Computed values

hexagonal ordered InSe0.5S0.5 in P-6m2, no. 187 (+1% (0001) biaxial strain) was studied in PET-MAD-S 1.6+D3(BJ) (machine-learned potential), where its lowest optical phonon at the zone centre (negative if imaginary) equals 20.49 cm⁻¹.

Within GGA-PBEsol, rhombohedral ordered Cs0.5K0.5Cl in R-3m, no. 166 is found to have a calculated band gap of 4.91 eV.

A two-dimensional crystal of ordered GaSe0.75S0.25 (in-plane εxx = εyy = -0.5%) was studied in SCAN (remark: doubtful), where its hole mass (harmonic mean over directions) equals 2.656 m_e.

Within DFT-LDA, trigonal V2W2Se7Te in P3m1, no. 156 (at the lattice parameters of Ta2W2Se7Te) is found to have a density of states within about 0.4 eV of the Fermi level of 0.391 states/eV per atom.